At the PBE+D3(BJ) level, an atomically thin sheet of rhombohedral AgBiAsCl (space group R3m, No. 160) (4 ML) shows an average nearest-neighbor distance of 2.723 Å, a distance between the outermost atomic planes of 26.16 Å and an avg. interlayer spacing of 7.191 Å.
At the DFT-PBE level, a (10-10) slab of trigonal PtSb2 (space group P-3m1, No. 164) (6.9-Å-thick slab) shows an average nearest-neighbor distance of 2.639 Å, a distance between the top and bottom atomic planes of the slab of 5.568 Å and a minimum distance between any two atoms of 2.629 Å.
According to PBE+D3(BJ), an atomically thin sheet of orthorhombic Nb4SiTe4 (space group Pbam, No. 55) (2 ML) has an average nearest-neighbor distance of 2.677 Å, a distance between the outermost atomic planes of 16.41 Å and an avg. interlayer spacing of 8.891 Å.
At the DFT-PBEsol level, a (100) slab of monoclinic GaAl (space group C2/m, No. 12) (14.2-Å-thick slab) shows an average nearest-neighbor distance of 2.832 Å, a distance between the top and bottom atomic planes of the slab of 11.97 Å and a minimum distance between any two atoms of 2.827 Å.
At the DFT-PBE level, the (100) surface of BaAl4 (space group I4/mmm) (9.1 Å film) shows an average nearest-neighbor distance of 2.862 Å, a distance between the top and bottom atomic planes of the slab of 7.107 Å and a minimum distance between any two atoms of 2.673 Å.
According to DFT-r2SCAN, the (10-11) surface of BaSr4 (space group R-3m) (10.9 Å film) has an average nearest-neighbor distance of 4.227 Å, a distance between the top and bottom atomic planes of the slab of 10.36 Å and a minimum distance between any two atoms of 4.197 Å.
According to DFT-PBEsol, the (101) surface of BaMn2P2 (space group I4/mmm) (3.6 Å film) has an average nearest-neighbor distance of 2.406 Å, a distance between the top and bottom atomic planes of the slab of 2.430 Å and a minimum distance between any two atoms of 2.217 Å.
At the DFT-PBE level, a (11-20) slab of rhombohedral InAlSb2 (space group R3m, No. 160) (9.1-Å-thick slab) shows an average nearest-neighbor distance of 2.733 Å, a distance between the top and bottom atomic planes of the slab of 7.745 Å and a minimum distance between any two atoms of 2.683 Å.
According to DFT-PBEsol, a (001) slab of monoclinic PdSb2 (space group C2/c, No. 15) (9.0-Å-thick slab) has an average nearest-neighbor distance of 2.615 Å, a distance between the top and bottom atomic planes of the slab of 7.391 Å and a minimum distance between any two atoms of 2.544 Å.
According to DFT-PBE, a (0001) slab of hcp Lu (13.7-Å-thick slab) has an average nearest-neighbor distance of 3.381 Å, a distance between the top and bottom atomic planes of the slab of 10.89 Å and a minimum distance between any two atoms of 3.371 Å.
At the DFT (LDA) level, a (11-20) slab of rhombohedral GaBP2 (space group R3m, No. 160) (7.0-Å-thick slab) shows an average nearest-neighbor distance of 2.020 Å, a distance between the top and bottom atomic planes of the slab of 6.169 Å and a minimum distance between any two atoms of 1.913 Å.
At the DFT-PBE level, a (111) slab of pyrite-type PdSe2 (7.2-Å-thick slab) shows an average nearest-neighbor distance of 2.519 Å, a distance between the top and bottom atomic planes of the slab of 5.688 Å and a minimum distance between any two atoms of 2.496 Å.
According to DFT (LDA), a (110)-oriented film of PdHg (approximately 11 Å thick, with Fe on the outermost Hg sites) has an average nearest-neighbor distance of 2.660 Å, a distance between the outermost atomic planes of 8.114 Å and a nearest-neighbor distance between a substituted site and the rest of the film of 2.558 Å.
At the DFT-PBEsol level, a (100) slab of tetragonal ZrTa2 (space group I4/mmm, No. 139) (8.4-Å-thick slab) shows an average nearest-neighbor distance of 2.765 Å, a distance between the top and bottom atomic planes of the slab of 6.760 Å and a minimum distance between any two atoms of 2.651 Å.
According to DFT-r2SCAN, the (010) surface of Nb2AsP (space group Imm2) (5.1 Å film) has an average nearest-neighbor distance of 2.512 Å, a distance between the top and bottom atomic planes of the slab of 3.336 Å and a minimum distance between any two atoms of 2.457 Å.
According to DFT-PBE, a (0001) slab of delta-Ni2Al3 (space group P-3m1, No. 164) (14.8-Å-thick slab) has an average nearest-neighbor distance of 2.440 Å, a distance between the top and bottom atomic planes of the slab of 13.18 Å and a minimum distance between any two atoms of 2.432 Å.